Task: estimate the rVV10 result for BiSb3STe5 (Pm) (+2.4% uniaxial strain along [001], other dimensions held).
Answer: strain-induced change in total energy 2.220 meV per atom and uniaxial tensile stress (negative in compression) 0.824 GPa

Q: What does rSCAN give for antiperovskite SnCa3O (Pm-3m) (biaxial ε∥ = +1.5%, (111) plane)?
A: The strain-induced change in total energy is 4.592 meV per atom and the average in-plane stress (tensile positive) is 2.025 GPa.

Q: What does AM05 give for Sr3Sc2O5S (P4/mmm) (+2.25% biaxial strain in the (001) plane)?
A: The strain-induced change in total energy is 11.76 meV per atom and the average in-plane stress (tensile positive) is 5.124 GPa.

Task: estimate the PET-OMat-S (machine-learned potential) result for Nb2TiSiC4 (P3m1) (+4.5% shear strain between [1-100] and [0001]).
Answer: strain-induced change in total energy 4.207 meV per atom and τ 2.241 GPa

Q: What does DFT-LDA give for wurtzite ZnO (P63mc) (-1.2% biaxial strain in the (10-10) plane)?
A: The strain-induced change in total energy is 1.956 meV per atom and the average in-plane stress (tensile positive) is -2.269 GPa.

Q: What does GGA-PBEsol give for AlB2PAs2 (Imm2) (+3.6% uniaxial strain along [010])?
A: The strain-induced change in total energy is 12.68 meV per atom and the uniaxial tensile stress (negative in compression) is 7.123 GPa.

Task: estimate the GGA-PBEsol result for SiC (Imm2) (biaxial ε∥ = -1.6%, (100) plane).
Answer: strain-induced change in total energy 9.734 meV per atom and average in-plane stress (tensile positive) -9.136 GPa

Task: estimate the Vashishta (force field) result for SiO2 (P6322) (uniaxially strained by +2.4% along [0001]).
Answer: strain-induced change in total energy 2.047 meV per atom and uniaxial tensile stress (negative in compression) 1.807 GPa